Calculated properties

r²SCAN+rVV10 predicts that the band of the wag of CH2 bonded to C and two Rh (one mode per cell) at the reacting site before the step Et* + H* → C2H6 (earlier: C2H6 dissociates at a bond to H) on clean (111) surface of rhodium (A_cell = 1.0 nm²) (remark: not checked against measurements) has an absolute IR intensity A per cell (E-field perpendicular to the surface) of 2.7 km/mol.
r²SCAN predicts that an O atom (bonded to 3 Ga; to 4 Ga without the defect; 3.05 Å from the defect) at an O vacancy (charge +2; the missing O was bonded to 3 Ga; nearest metals Ga at 1.6 Å, Ga at 2.2 Å, Ga at 2.6 Å, Ga at 3.3 Å and Ga at 3.4 Å) in amorphous GaZnO_x (Ga/Zn = 5/1) (remark: not checked against measurements; a learned potential made the glass; includes a lasting rearrangement of the glass; without the cell's charged background, about 0.2 eV higher per unit of positive charge; with the core hole its sign may differ) has an O 1s binding energy shift in the initial-state approximation, relative to the O mean in the pristine film of 0.63 eV and an initial-state O 1s core-level shift (CLS) from the same atom's binding energy in the pristine structure of -0.29 eV.
PBEsol on r²SCAN+rVV10 geometries gives a free-standing (101) film of 8 cation layers cut from polar orthorhombic (Pca21) HfO2 (polar axis c, with 3 HCl taken up on each face per 36 Å² cell) (remark: not checked against measurements; includes the effect of the field from its faces' net charge; it may have no barrier to the lower form; only metastable) a surface excess energy per unit area relative to the parent crystal and gaseous HCl at 0 K, averaged over both sides of 0.102 J/m² and a ΔE vs. bulk m-phase (P21/c) and free HCl at 0 K of 88.9 meV per cation.
r²SCAN predicts that R3m InGaZnO4 with La substituted for 6.25% of the Ga atoms (7.7×10²⁰ cm⁻³) (Ga/Zn layer-ordered crystal, periodic neutral dopants, pristine r2SCAN cell, no SOC) (remark: not checked against measurements) has a calculated band gap E_g of the undoped host of 1.746 eV and a calculated HOMO–LUMO gap of the doped supercell over the sampled k-points of 1.826 eV.
HSE predicts that a Si dangling bond (backed by two Si and one Ge) with added NH2 near the interface of SiO2 on Si0.5Ge0.5(001) strained to Si (0.8 Å into the Si0.5Ge0.5 from interface 2) (remark: one site in one model; the site was built around H, so may be tight; a lower structure may be missing; its depth differs with its charge; not checked against measurements) has a ΔE_rxn for passivation against N2 and H2 molecules at a mid-gap E_F of Si0.5Ge0.5 (negative exothermic) of -1.95 eV and a reaction energy of passivation by NH3 with 1/2 H2 released (negative if exothermic), E_F at mid-gap of Si0.5Ge0.5 of -0.84 eV.
DD-r²SCAN predicts that C on O's site next to Ga on Al's site in α-Al2O3 [R-3c] (in its lowest form at each charge) (remark: the supercell may bias an open shell's anisotropy; not checked against measurements) has a slope of the defect formation energy versus biaxial strain in the (001) plane (tensile positive) for charge state 0 of -182 meV/%, a strain derivative of the defect formation energy for uniaxial stress along [100] (tensile strain positive), charge state 0, minimum over defect orientations of -82 meV/% and a highest slope of formation energy vs. tensile strain among defect orientations, uniaxial stress along [100], charge 0 of -44 meV/%.
B3LYP-D4/C-PCM predicts that the third transition state in the aqueous cleavage of the Si-O bond of Si(OH)2-O in the ring Si(OH)2O(SiH2O)2 (a cluster model of strained SiO2) by H3PO4 with H3O⁺ (3 further explicit waters, etchant at 1 mol/L, its parts already together, associative path; at this point: Si-O breaks and 2 H transfers) has a d(Si–O) for the bond to the leaving group of 1.897 angstrom and a modulus of the imaginary frequency ω_i of 588 cm⁻¹.
r²SCAN predicts that a Ga atom (bonded to 5 O; to 4 O without the defect; 3.71 Å from the defect) at interstitial H (charge -1; as H on metal; nearest metals Ga at 1.5 Å, Ga at 2.6 Å, Ga at 2.8 Å, Ga at 3.1 Å and Zn at 3.1 Å) in amorphous Ga-Zn oxide (Ga:Zn = 2:1) (remark: such values missed their lab check; a learned potential made the glass; usually not the lowest form at this charge; includes a lasting rearrangement of the glass) has a quadrupole interaction constant C_Q of the ⁷¹Ga nucleus of -7.6 MHz and an EFG tensor asymmetry of 0.73.
HSE predicts that the point defect Pd_Ga in cubic gallium arsenide (charge -1, spin 1, about C3v symmetry, nucleus: Pd with 4 As at 2.44 to 2.46 Å, part of the defect and with the most spin) (remark: transition-metal guests' couplings missed their lab check; the ground state is unsure; sensitive to the k-mesh; the orbital term is left out, and may be large) has a principal ¹⁰⁵Pd hyperfine coupling smallest in magnitude of 23.8 MHz, a ¹⁰⁵Pd principal hyperfine constant A_2 (middle in magnitude) of 23.8 MHz, a largest-magnitude principal value of the ¹⁰⁵Pd hyperfine tensor of 55.3 MHz and a core-polarization part of the isotropic ¹⁰⁵Pd hyperfine coupling of 10.2 MHz.
RPBE predicts that zirconium nitride [#225] (compressed along the [110] axis, cell otherwise free to relax) (remark: past the first instability in r2SCAN) has a compressive true stress σ_true at 22% compressive strain of 112.6 GPa, a compressive true stress σ_true at 24% compressive strain of 123.5 GPa, a compressive true stress σ_true at 26% compressive strain of 134.6 GPa, a compressive true stress σ_true at 28% compressive strain of 141.0 GPa, a compressive true stress σ_true at 29% compressive strain of 143.2 GPa and a compressive true stress σ_true at 30% compressive strain of 150.7 GPa.
TASK on r²SCAN geometries gives MgZnO2(Pmc21):W_Zn 6.25%, 1.3×10²¹ cm⁻³ (ordered alloy, periodic array of neutral dopants, at the undoped r2SCAN lattice, site symmetry 1, no spin-orbit coupling) (remark: not checked against measurements; another form is close in energy, and other methods may prefer it) a mean energy of the lowest W d minority-channel level in the conduction band above the VB edge of 5.06 eV, an onset of the lowest minority-spin W d-derived states in the conduction band above the VBM of 4.60 eV, a top of the lowest spin-minority W d-derived band in the CB, measured from the VBM of 5.52 eV, an occupancy of the lowest W d level in the conduction band, minority spin of 0.0 % and a percentage of the lowest minority-spin W d level in the conduction band residing on W of 67 %.
CCSD(T)//PBE0-D3(BJ) gives the gas-phase reaction IrO3 → IrO2 + O (remark: not checked against measurements; the program warned about an electronic state) a ΔH_rxn at 298 K of 411.8 kJ/mol.
r²SCAN ΔSCF on r²SCAN+rVV10 geometries predicts that an O atom (in C4H10AlO; bonded to C and Al; accepting an H bond from O) of the adsorbed product of the step O-H* + AlMe2(OiPr) → O-AlMe(OiPr)* + CH4 on hydroxylated wurtzite ZnO(10-10), with 3.0 terminal OH, 3.0 bridging OH and 3.0 H2O per nm² (coverage 0.75 per nm²) (remark: not checked against measurements; the product may have lower forms) has a ΔBE(O 1s) vs. O bonded to C and Al in AlMe2(OiPr)(g) of -0.98 eV, an initial-state part of the O 1s shift (relative to O bonded to C and Al in gaseous AlMe2(OiPr)) of 0.09 eV and a final-state (screening) part of the O 1s shift (relative to O bonded to C and Al in gaseous AlMe2(OiPr)) of -1.07 eV.
HSE gives a triply Si-backbonded Si dangling-bond defect with additional Cl close to where HfSiO4 meets the (001) face of silicon (0.6 Å inside the Si from interface 2, where its bottom (001) surface meets HfSiO4) (remark: one site in one model) a total spin moment in charge state 0 of 0.00 Bohr magnetons, a d(Cl–Si), shortest bond of the Cl atom, q = 0 of 2.071 angstrom and an atomic charge of Cl in the intrinsic atomic orbital basis, charge state 0 of -0.28 e.
r²SCAN gives Ca migration by the vacancy mechanism in Ti2AlN [P63/mmc] (on Al's site, paired with a vacancy of Al) (remark: not checked against measurements; activation energies built on it missed their lab check) an E_m in the (001) plane of 0.81 eV and an energy of the highest solute–vacancy exchange transition state above the lowest-energy solute–vacancy pair of 0.81 eV.
r²SCAN+rVV10 gives Al-doped polar orthorhombic ZrO2 (Pca2₁) with Al on 12.5% of cation sites and charge-compensating vacancies on 3.12% of O sites (epitaxially strained to the (111) plane of the polar phase at +2% biaxial strain, in its own lowest-energy orientation, single Zr28Al4O62 SQS) (remark: the best-oriented polar phase is strongly distorted) an effective coordination number (ECN) of Al of 5.0, a mean bond distance of Al to its bonded neighbours of 1.889 angstrom, an effective coordination number (ECN) of Zr of 6.2, a mean bond distance of Zr to its bonded neighbours of 2.133 angstrom, an effective coordination number (ECN) of O of 3.0 and a mean bond distance of O to its bonded neighbours of 2.093 angstrom.